At the HSE06 level, Si$_{15}$C (Cmm2) shows a theoretical widest gap near the Fermi level of 0.950 eV and a theoretical gap between filled and empty levels of 0.950 eV.